Computed values

| Formula | Space group | Theory | Remark | Result |
|---|---|---|---|---|
| Hf3Zr3RuBi2 | P-62m | r2SCAN | - | volume 22.2 Å³/atom |
| HfTaTe | P4/nmm | r2SCAN+rVV10 | - | spin polarisation of the current, negative for the minority spin 0.0 %; root-mean-square Fermi velocity 3.91 10⁵ m/s; lowest plasma frequency of any direction 1.51 eV; resistivity times mean free path 21.1 10⁻¹⁶ Ω m²; resistivity times mean free path, along the best axis 15.4 10⁻¹⁶ Ω m²; resistivity times mean free path, along the worst axis 84.9 10⁻¹⁶ Ω m² |
| Ba2LaAsO6 | Fm-3m | r2SCAN | without LO-TO splitting | highest zone-center phonon 737 cm-1 |
| Ga2S3 | Imm2 | r2SCAN+rVV10 | - | lowest optical vibration 87 cm⁻¹; highest vibration at Γ, with the longitudinal shift 443 cm⁻¹; total width of the hyperbolic ranges 149 cm⁻¹ |